Computed values

[r2SCAN, for the best-conducting or the mean polarisation] 1T-TaS2 in P-3m1: photon energy at which the interband ε2 reaches 1 for the best-conducting or the mean polarization = 0.58 eV
[r2SCAN, for the best-conducting or the mean polarisation] BiSr2O4 in #55: photon energy at which the interband ε2 reaches 1 for the best-conducting or the mean polarization = 2.27 eV, lowest plasmon energy for the most conductive or the average polarisation = 1.12 eV
[r2SCAN, for the best-conducting or the mean polarisation] Ta5Ba3O15 in #127: photon energy at which the interband ε2 reaches 1 for the best-conducting or the mean polarization = 4.21 eV, lowest plasmon energy for the most conductive or the average polarisation = 1.53 eV